Calculated properties

compound & symmetry & case & method & remark & result \\
\hline
ruthenium vanadium oxide RuVO$_4$ & Cmmm, No. 65 & (100) facet, 9.8 Å thin film & PBEsol & - & density of states within about 0.2 eV of the Fermi level 0.540 states/eV per atom \\
1T-tantalum disulfide & P$\bar{3}$m1, No. 164 & free-standing 2D crystal, 2 monolayers & r2SCAN+rVV10 & - & density of states within about 0.2 eV of the Fermi level 0.470 states/eV per atom \\
titanium palladium silicide TiPdSi$_2$ & Pmn2$_1$, No. 31 & (100) facet, 3.9 Å thin film & PW91 & - & density of states within about 0.2 eV of the Fermi level 0.688 states/eV per atom \\
Sr-Ag-Sn compound SrAg$_2$Sn$_2$ & I4/mmm, No. 139 & - & PBE & - & density of states within about 0.2 eV of the Fermi level 0.347 states/eV per atom \\
Pd & - & (001) film, about 10 Å thick, with Pt for the outermost Pd & LDA & - & density of states within about 0.2 eV of the Fermi level 2.164 states/eV per atom \\
magnesium silicon arsenide & P3m1, No. 156 & (11$\bar{2}$0) facet, 6.0 Å thin film & PBEsol & - & density of states within about 0.2 eV of the Fermi level 0.864 states/eV per atom \\
titanium niobium oxide TiNbO$_4$ & Cmmm, No. 65 & - & RPBE & - & density of states within about 0.2 eV of the Fermi level 0.579 states/eV per atom \\
fcc aluminum & - & (110) facet, 5.7 Å thin film & r2SCAN & doubtful & density of states within about 0.2 eV of the Fermi level 0.263 states/eV per atom \\
strontium aluminum germanide SrAlGe & P$\bar{6}$m2, No. 187 & (11$\bar{2}$0) facet, 10.8 Å thin film & r2SCAN & - & density of states within about 0.2 eV of the Fermi level 0.387 states/eV per atom \\
Ta-W-Mo compound TaWMo & P3m1, No. 156 & (11$\bar{2}$0) facet, 11.3 Å thin film & rev-vdW-DF2 & - & density of states within about 0.2 eV of the Fermi level 0.665 states/eV per atom \\
rutile ruthenium dioxide & - & (100) facet, 11.2 Å thin film & LDA & - & density of states within about 0.2 eV of the Fermi level 0.591 states/eV per atom \\
HfZrN2 & Pmmn & - & PBE & - & density of states within about 0.2 eV of the Fermi level 0.262 states/eV per atom \\
C1 N2 Ti1 W2 & P$\bar{6}$m2, No. 187 & - & r2SCAN & - & density of states within about 0.2 eV of the Fermi level 0.228 states/eV per atom \\
gold & - & thin film exposing the (111) face, roughly 9 angstroms thick & PBE & doubtful & density of states within about 0.2 eV of the Fermi level 0.396 states/eV per atom \\
niobium diselenide & P6$_3$/mmc, No. 194 & free-standing 2D crystal, 1L & PBE & - & density of states within about 0.2 eV of the Fermi level 0.692 states/eV per atom \\
B20 manganese monosilicide & - & (001) facet, 6.7 Å thin film & r2SCAN & - & density of states within about 0.2 eV of the Fermi level 0.541 states/eV per atom; spin polarisation near the Fermi level -1.93 %; largest spin moment on one atom 3.228 μB \\
rock-salt aluminum arsenide & - & (001) facet, 7.9 Å thin film & PBE & - & density of states within about 0.2 eV of the Fermi level 0.536 states/eV per atom \\
ordered Mg$_{0.75}$Cd$_{0.25}$ & - & thin film exposing the (10$\bar{1}$1) face, thickness ≈ 7 Å, Ag substituted for the outermost Cd & revPBE & doubtful: the k-mesh, or the interpolation on it, may be too coarse & density of states within about 0.2 eV of the Fermi level 0.485 states/eV per atom \\
TaW2N3 & P-62c & (10-10) surface, 4.3 Å film & PBE & - & density of states within about 0.2 eV of the Fermi level 0.523 states/eV per atom \\
half-Heusler YAuPb & - & (110) facet, 14.3 Å thin film & revPBE & - & density of states within about 0.2 eV of the Fermi level 0.379 states/eV per atom \\
hafnium tungsten nitride HfWN$_2$ & P$\bar{3}$m1, No. 164 & - & PBEsol & - & density of states within about 0.2 eV of the Fermi level 0.220 states/eV per atom; mean Fermi velocity 4.162 10⁵ m/s \\
HfZr & P-6m2 & (11-20) surface, 8.0 Å film & PBEsol & doubtful & density of states within about 0.2 eV of the Fermi level 0.966 states/eV per atom \\
praseodymium & P6$_3$/mmc, No. 194 & (0001) facet, 8.3 Å thin film & r2SCAN+rVV10 & - & density of states within about 0.2 eV of the Fermi level 3.342 states/eV per atom; spin polarisation near the Fermi level 77.29 %; largest spin moment on one atom 2.994 μB \\
potassium nickel selenide KNi$_2$Se$_2$ & I4/mmm, No. 139 & (100) facet, 3.9 Å thin film & PBEsol & - & density of states within about 0.2 eV of the Fermi level 0.783 states/eV per atom \\